Calculated properties

Y2CN2O2 [P-3m1], (11-20) surface, 5.5 Å film by HSE06 -> avg. NN distance rNN 1.757 Å, slab thickness between the outermost nuclei 3.745 Å, minimum interatomic distance 1.223 Å
BiAlNi2Ti2(110) slab [I-42d], 8.3 Å thick film by PBEsol -> avg. NN distance rNN 2.400 Å, slab thickness between the outermost nuclei 6.957 Å, minimum interatomic distance 2.334 Å
LiGaSi2O6 [C2/c], (001) surface, 9.9 Å film by HSE06 -> avg. NN distance rNN 1.661 Å, slab thickness between the outermost nuclei 9.348 Å, minimum interatomic distance 1.556 Å
Cu4Ag5(010) slab [Fmmm], 6.1 Å thick film by r2SCAN -> avg. NN distance rNN 2.611 Å, slab thickness between the outermost nuclei 4.110 Å, minimum interatomic distance 2.374 Å
Ag4CoSc5(110) slab [P4/mmm], 9.2 Å thick film by r2SCAN -> avg. NN distance rNN 2.781 Å, slab thickness between the outermost nuclei 7.437 Å, minimum interatomic distance 2.545 Å
AlMo3V3(001) slab [P-1], 11.4 Å thick film by r2SCAN -> avg. NN distance rNN 2.543 Å, slab thickness between the outermost nuclei 10.56 Å, minimum interatomic distance 2.327 Å
Au4ScCa(101) slab [P4/mmm], 13.3 Å thick film by r2SCAN -> avg. NN distance rNN 2.874 Å, slab thickness between the outermost nuclei 12.11 Å, minimum interatomic distance 2.736 Å
Al2Ba3Ge4(010) slab [C2/m], 6.5 Å thick film by PBEsol -> avg. NN distance rNN 2.779 Å, slab thickness between the outermost nuclei 4.986 Å, minimum interatomic distance 2.509 Å
CaRbCsCl4(100) slab [I4mm], 10.6 Å thick film by r2SCAN -> avg. NN distance rNN 2.877 Å, slab thickness between the outermost nuclei 8.405 Å, minimum interatomic distance 2.664 Å
Au6Sr2Ba, thin (10-10)-oriented layer, ~7 Å thick ({11-20} of the parent hexagonal lattice), outermost Au replaced by Cu by PBEsol -> avg. NN distance rNN 2.719 Å, vertical distance between the top and bottom atoms 4.288 Å, distance from a substituent to the closest unsubstituted atom of the slab 2.595 Å
RbLiCl2 [Cmcm], (100) surface, 4.1 Å film by HSE06 -> avg. NN distance rNN 2.470 Å, slab thickness between the outermost nuclei 5.235 Å, minimum interatomic distance 2.230 Å
Zr3Ir2RhGa3 [P-62m], (10-10) surface, 6.2 Å film by r2SCAN -> avg. NN distance rNN 2.606 Å, slab thickness between the outermost nuclei 4.551 Å, minimum interatomic distance 2.515 Å